DFT results

Within r2SCAN+rVV10, LiAgCl<sub>2</sub> (lithium silver chloride) in Fd-3m, No. 227 is found to have a formation energy of -1.38 eV per atom. Ca2 Cs1 Mo2 O12 Rb2 V1 in C2/c, No. 15 was studied in r2SCAN, where its formation energy equals -2.59 eV per atom. CuAlGe2P4 in I-42m was studied in HSE06+D3, where its formation energy equals -0.25 eV per atom. AgMg<sub>2</sub>ScSe<sub>4</sub> (silver magnesium scandium selenide) in Cmmm, No. 65 was studied in r2SCAN+rVV10, where its formation energy equals -1.35 eV per atom. SbNOF6 in I213 was studied in r2SCAN+rVV10, where its formation energy equals -1.93 eV per atom. Within r2SCAN, VSbO4 in C2/c is found to have a formation energy of -2.01 eV per atom. Within vdW-DF-cx, RuOBr2 in Immm is found to have a formation energy of -0.59 eV per atom. Within r2SCAN, RuZn<sub>5</sub> intermetallic in I4, No. 79 (spin polarisation off) is found to have a formation energy of -0.15 eV per atom. Within HSE06, B15 Bi7 Mg5 O40 Si1 in P1, No. 1 is found to have a formation energy of -2.24 eV per atom. Within r2SCAN, BaSrPb intermetallic in Pnma, No. 62 is found to have a formation energy of -0.76 eV per atom. ordered Ge<sub>0.125</sub>Si<sub>0.875</sub>C in Pmm2, No. 25 was studied in r2SCAN, where its formation energy equals -0.21 eV per atom. Cd1 S1 Se1 Sr1 in R3m, No. 160 was studied in HSE06+D3, where its formation energy equals -1.51 eV per atom.